Sc4PtCu2Ga (R-3m) by r2SCAN meta-GGA -> near-Fermi-level density of states (DOS, window half-width ≈ 0.2 eV) 0.653 states/eV per atom, G_Hill 46.39 GPa, VRH-averaged elastic modulus E 121.4 GPa, c11 173.9 GPa, c12 78.84 GPa, c13 63.11 GPa